{"compound": "amorphous indium gallium zinc oxide with an atomic ratio of In:Ga:Zn = 3:1:1", "system": "Zn atom (bonded to 4 O and 1 H; to 4 O without the defect; 1.88 Å from the defect) at an O vacancy holding one H (charge +1; as H on metal; the missing O was bonded to 2 In and 1 Zn; nearest metals In at 1.8 Å, Zn at 1.9 Å, In at 2.1 Å, In at 3.3 Å and Zn at 3.4 Å)", "method": "HSE06 on r2SCAN geometries", "remark": "such values missed their lab check; a learned potential made the glass; includes a lasting rearrangement of the glass", "QCC C_Q for Zn-67 [MHz]": 27.8}
{"compound": "dissociation of [CuF3(H2O)]⁻ into [CuF3(OH)]²⁻ and H⁺ in water", "method": "LC-ωPBE-D3(BJ)/SMD//B3LYP-D4 with no outer waters and a literature proton hydration energy", "remark": "the same calculation in ωB97M-V/SMD missed its lab check; the method's mean absolute error on like measurements is 4.1 log units", "ionisation constant pKa at 25 °C": 14.9}
{"compound": "amorphous indium gallium zinc oxide with an atomic ratio of In:Ga:Zn = 10:1:1", "system": "O atom (bonded to 3 In; 3.80 Å from the defect) at an O vacancy holding two H (charge 0; as two H on metals; the missing O was bonded to 2 In, 1 Ga and 1 Zn; nearest metals Ga at 2.2 Å, Zn at 2.2 Å, In at 2.2 Å, In at 2.3 Å and In at 3.6 Å)", "method": "HSE06 on r2SCAN geometries", "remark": "such values missed their lab check; a learned potential made the glass", "¹⁷O NMR quadrupolar coupling parameter C_Q [MHz]": 6.06}
{"compound": "Mo-for-Cu substitution in amorphous Cu50Zr50", "system": "mean of the per-site values", "method": "DFT (r2SCAN)", "remark": "not checked against measurements; a learned potential made the glass", "E_sub with μ_Mo and μ_Cu set to the bulk elements [eV]": 0.88}
{"compound": "substrate-free HfO2 film 8 cation layers thick, cut parallel to the (010) plane of the non-polar Pbcn crystal", "system": "clean slab, indexed to a 4.9 × 5.7 × 5.2 Å bulk cell", "method": "r2SCAN on r2SCAN+rVV10 geometries", "remark": "not checked against measurements", "specific surface energy (mean of both faces) [J m⁻²]": 1.5, "relative energy with the bulk monoclinic (P21/c) phase set to zero [meV per cation]": 397.4, "parent bulk phase energy with the monoclinic (P21/c) bulk set to zero [meV per cation]": 92.7, "absolute difference in E_vac between the top and bottom surfaces [eV]": 0.00}
{"compound": "amorphous indium gallium zinc oxide with an atomic ratio of In:Ga:Zn = 3:2:1", "system": "In atom (with a share of the trapped electrons; neighbours O at 2.09, 2.12, 2.15 and 2.50 Å; nearest metal In at 2.92 Å; 3.59 Å from the defect) at interstitial H (charge -1; as a hydroxyl; nearest metals Ga at 2.4 Å, In at 2.8 Å, In at 2.9 Å, In at 3.1 Å and Ga at 3.1 Å)", "method": "HSE06 ΔSCF on r2SCAN geometries", "remark": "not checked against measurements; a learned potential made the glass; metals trap two of the electrons, and in HSE06 such forms are almost never as stable as charge +1; includes a lasting rearrangement of the glass; without the cell's charged background, about 0.2 eV higher per unit of positive charge", "In 3d core-level binding energy shift relative to the In average in the defect-free film [eV]": -0.82}
{"compound": "amorphous indium gallium zinc oxide with an atomic ratio of In:Ga:Zn = 1:3:2", "system": "O atom (bonded to 1 In and 3 Ga; to 1 In and 2 Ga without the defect; 3.71 Å from the defect) at an O vacancy holding one H (charge +1; as H on metal; the missing O was bonded to 3 Ga; nearest metals Ga at 1.7 Å, Ga at 2.0 Å, Ga at 2.2 Å, Ga at 3.5 Å and Ga at 3.5 Å)", "method": "DFT (r2SCAN)", "remark": "such values missed their lab check; a learned potential made the glass", "¹⁷O NMR quadrupolar coupling parameter C_Q [MHz]": 2.78, "η_Q": 0.35}
{"compound": "BAs", "space_group": "F-43m", "system": "Sn on B's site at the coherent twin boundary on (111), a rotation twin, charge +1", "method": "r2SCAN (VASP)", "remark": "not checked against measurements; uncertain by about 0.005 eV from the potential step across the fault", "dopant segregation energy at the site closest to the fault plane, taken from the side of the polar fault with the lower dopant energy, negative values meaning segregation is favored [eV]": -0.139}